Task: estimate the HISS result for the (11-20) ordered MnAs0.5Sb0.5 surface in P-6m2 (3.7-Å-thick slab) (remark: doubtful: it includes the strain energy of another functional's geometry).
Answer: surface energy 0.51 J/m²

Q: What does MACE-MPA-0 (machine-learned potential) give for the (010) surface of Sc4CP2 in Pbam (15.5 Å film)?
A: The surface energy is 1.55 J/m².

Task: estimate the rMS-RPBEl result for the (11-20) CrIr2Pd surface in R-3m (13.4-Å-thick slab) (remark: doubtful: it includes the strain energy of another functional's geometry).
Answer: surface energy 2.70 J/m²

Task: estimate the HSE06 result for the (010) Ga2Al3P4As surface in Imm2 (7.8-Å-thick slab).
Answer: surface energy 0.88 J/m²

Task: estimate the r²SCAN result for the (100) surface of FrGaSSe in P-1 (5.5 Å film).
Answer: surface energy 0.33 J/m²

Task: estimate the WC result for the (110) Rh3Cu7 surface in C2/m (14.1-Å-thick slab) (remark: doubtful: it includes the strain energy of another functional's geometry).
Answer: surface energy 2.41 J/m²

Q: What does r²SCAN give for the (100) surface of SrNiGe2 in Cmmm (6.2 Å film)?
A: The surface energy is 0.93 J/m².

Q: What does PET-OMat-S (machine-learned potential) give for the (100) surface of AgCu2Al in Pmmn (6.4 Å film)?
A: The surface energy is 1.14 J/m².

Task: estimate the PET-OMat-S (machine-learned potential) result for the (010) MoBiO4 surface in Pnc2 (8.1-Å-thick slab).
Answer: surface energy 0.11 J/m²

Task: estimate the MACE-MPA-0 (machine-learned potential) result for the (10-10) La2Rh3Ge surface in P6_3/mmc (4.9-Å-thick slab).
Answer: surface energy 1.10 J/m²

Task: estimate the PBEsol+SOC result for the (100) MnGaAl2 surface in I4/mmm (3.7-Å-thick slab) (remark: doubtful: it includes the strain energy of another functional's geometry).
Answer: surface energy 1.50 J/m²

Task: estimate the GGA-PBEsol result for the (10-10) surface of C14 TiZn2 in P63/mmc (4.3 Å film).
Answer: surface energy 1.76 J/m²